Calculated properties

polar Pca2_1 Hf₀.₅Zr₀.₅O₂(001) slab between the (110) faces of two molybdenum electrodes shorted together, 8 cation planes thick, ordered alloy, bcc Mo strained to fit the film, abrupt single-domain model, polarization counted from cubic fluorite, with 1/6 O added for each outermost cation at its top interface, polarized away from the top interface by r2SCAN+rVV10 (remark: not checked against measurements; includes any change in the interface's reconstruction) => uncorrected change in energy on oxygen uptake by the stoichiometric interface, with O₂ at 0 K as reference -4.23 eV per O added
a shorted capacitor of polar (Pca21) Hf0.5Zr0.5O2 (001) between W(110) electrodes, 8 cation planes thick, ordered alloy, bcc W strained to fit the film, abrupt single-domain model, polarization counted from cubic fluorite, with 1/6 O added for each outermost cation at its top interface, polarized away from the top interface by LDA on r2SCAN+rVV10 geometries (remark: not checked against measurements; includes any change in the interface's reconstruction) => uncorrected change in energy on oxygen uptake by the stoichiometric interface, with O₂ at 0 K as reference -4.24 eV per O added
a shorted capacitor of polar (Pca21) Hf0.5Zr0.5O2 (001) between Ti-ended TiN(111) electrodes, 8 cation planes thick, ordered alloy, rock-salt TiN strained to fit the film, abrupt single-domain model, polarization counted from cubic fluorite, with 1/2 O added for each outermost cation at its top interface, polarized toward the top interface by PBEsol with a finer k-mesh on r2SCAN+rVV10 geometries (remark: not checked against measurements; the reference film became distorted at an interface; includes any change in the interface's reconstruction) => uncorrected change in energy on oxygen uptake by the stoichiometric interface, with O₂ at 0 K as reference -5.07 eV per O added
polar Pca2_1 Hf₀.₅Zr₀.₅O₂(111) slab between the (0001) faces of two ruthenium electrodes shorted together, 6 cation planes thick, ordered alloy, hcp Ru strained to fit the film, abrupt single-domain model, polarization counted from cubic fluorite, with 1/4 O added for each outermost cation at its top interface, polarized toward the top interface by r2SCAN+rVV10 (remark: not checked against measurements; includes any change in the interface's reconstruction) => uncorrected change in energy on oxygen uptake by the stoichiometric interface, with O₂ at 0 K as reference -3.43 eV per O added